{"formula": "Nb3AlN", "sg": "Cmcm", "xc": "PET-MAD-S 1.6 (machine-learned potential)", "remark": "without LO-TO splitting", "top zone-centre optical mode [cm⁻¹]": 564}